{"formula": "NbOI2", "case": "nanosheet", "xc": "r2SCAN", "remark": "doubtful", "electron band mass [m₀]": 0.41}
{"formula": "cubic perovskite BaZrO3", "case": "ε_[110] = -2.4%, uniaxial", "xc": "SevenNet-0 (machine-learned potential)", "energy relative to the unstrained structure [meV/atom]": 6.075, "σ_uniaxial (tensile > 0) [GPa]": -5.275}